formula  space group  method  result
Rb2GaAs2  P2_1/c, #14  r2SCAN+rVV10  electron density of states mass 0.98 m_e; effective density of conduction states at 300 K 2.4e+19 per cm³; distance to the next conduction band 0.01 eV; hole mass 1.7 m_e; hole density of states mass 2.4 m_e; effective density of valence states at 300 K 9.6e+19 per cm³
SrMg2Bi2  I4/mmm, #139  r2SCAN+rVV10  electron density of states mass 0.59 m_e; effective density of conduction states at 300 K 1.1e+19 per cm³; distance to the next conduction band 0.37 eV; hole mass 0.27 m_e; hole density of states mass 1.2 m_e; effective density of valence states at 300 K 3.2e+19 per cm³
SrZnCr2O8  R-3, #148  r2SCAN  electron density of states mass 13 m_e; effective density of conduction states at 300 K 1.2e+21 per cm³; distance to the next conduction band 0.04 eV; hole mass 4.2 m_e; hole density of states mass 13 m_e; effective density of valence states at 300 K 1.1e+21 per cm³
Tl2Au2UTe4  C2/m, #12  r2SCAN+rVV10  electron density of states mass 2.9 m_e; effective density of conduction states at 300 K 1.3e+20 per cm³; distance to the next conduction band of its spin 0.27 eV; hole mass 1.4 m_e; hole density of states mass 3.8 m_e; effective density of valence states at 300 K 1.9e+20 per cm³
BiSc(BO3)2  R-3, #148  r2SCAN  electron density of states mass 2.6 m_e; effective density of conduction states at 300 K 1.1e+20 per cm³; distance to the next conduction band 0.38 eV; hole mass 2.1 m_e; hole density of states mass 7.0 m_e; effective density of valence states at 300 K 4.6e+20 per cm³
Pr3Au3Sb4  I-43d, #220  r2SCAN+rVV10  electron density of states mass 0.43 m_e; effective density of conduction states at 300 K 7.2e+18 per cm³; distance to the next conduction band 0.00 eV; hole mass 1.3 m_e; hole density of states mass 6.1 m_e; effective density of valence states at 300 K 3.7e+20 per cm³
AgAlSnSe4  I-4  r2SCAN+rVV10  electron density of states mass 0.21 m_e; effective density of conduction states at 300 K 2.5e+18 per cm³; distance to the next conduction band 1.68 eV; hole mass 0.98 m_e; hole density of states mass 1.9 m_e; effective density of valence states at 300 K 6.6e+19 per cm³
RbLaTeSe  R3m, #160  r2SCAN+rVV10  electron density of states mass 1.6 m_e; effective density of conduction states at 300 K 5e+19 per cm³; distance to the next conduction band 0.94 eV; hole mass 0.98 m_e; hole density of states mass 1.8 m_e; effective density of valence states at 300 K 6.2e+19 per cm³
Cr2UTcO8  Cmmm, #65  r2SCAN+U  electron density of states mass 6.3 m_e; effective density of conduction states at 300 K 4e+20 per cm³; distance to the next conduction band of its spin 0.03 eV; hole mass 0.60 m_e; hole density of states mass 1.7 m_e; effective density of valence states at 300 K 5.5e+19 per cm³
BaMoO4Cl  C2/m, #12  r2SCAN+rVV10  electron density of states mass 14 m_e; effective density of conduction states at 300 K 1.4e+21 per cm³; distance to the next conduction band 1.87 eV; hole mass 2.6 m_e; hole density of states mass 3.5 m_e; effective density of valence states at 300 K 1.7e+20 per cm³
NaGaSi3O8  P-1, #2  r2SCAN  electron density of states mass 0.50 m_e; effective density of conduction states at 300 K 8.9e+18 per cm³; distance to the next conduction band 2.45 eV; hole mass 7.4 m_e; hole density of states mass 11 m_e; effective density of valence states at 300 K 9.7e+20 per cm³
LaWO4Cl  Pnma  r2SCAN  electron density of states mass 2.9 m_e; effective density of conduction states at 300 K 1.3e+20 per cm³; distance to the next conduction band 0.00 eV; hole mass 2.5 m_e; hole density of states mass 4.5 m_e; effective density of valence states at 300 K 2.4e+20 per cm³
Cs2Cu2MnCl6  C2/m, #12  r2SCAN+U+rVV10  electron density of states mass 0.38 m_e; effective density of conduction states at 300 K 5.8e+18 per cm³; distance to the next conduction band of its spin 0.91 eV; hole mass 3.3 m_e; hole density of states mass 4.7 m_e; effective density of valence states at 300 K 2.5e+20 per cm³
NaLaNiH6  P3m1, #156  r2SCAN  electron density of states mass 4.7 m_e; effective density of conduction states at 300 K 2.6e+20 per cm³; distance to the next conduction band of its spin 0.14 eV; hole mass 2.1 m_e; hole density of states mass 3.5 m_e; effective density of valence states at 300 K 1.6e+20 per cm³
Zr2MoO4(PO4)2  Pbcn, #60  r2SCAN  electron density of states mass 7.1 m_e; effective density of conduction states at 300 K 4.7e+20 per cm³; distance to the next conduction band 0.00 eV; hole mass 12 m_e; hole density of states mass 9.3 m_e; effective density of valence states at 300 K 7.1e+20 per cm³
Na4U3S8  R-3m, #166  r2SCAN+rVV10  electron density of states mass 5.4 m_e; effective density of conduction states at 300 K 3.2e+20 per cm³; distance to the next conduction band of its spin 0.02 eV; distance to the conduction bottom of the other spin 1.04 eV; hole mass 20 m_e; hole density of states mass 12 m_e